First-principles data

Q: What does DFT (r2SCAN) give for Ti$_{3}$VIr$_{2}$ (P$\bar{3}$m1)?
A: The nearest-neighbour bond length d(Ti–Ir) is 2.62 angstrom and the nearest-neighbour bond length d(Ti–V) is 2.66 angstrom.

Q: What does DFT (r2SCAN) give for LaY2Sc2 (P4/mbm)?
A: The volume per atom is 31.5 Å3/atom.